DFT results

When a (010)-oriented surface of Sr₃P₄ (Fdd2, no. 43) (12.9 Å film) is calculated with PET-MAD-S 1.6+D3(BJ) (machine-learned potential), the surface energy is 0.73 J/m².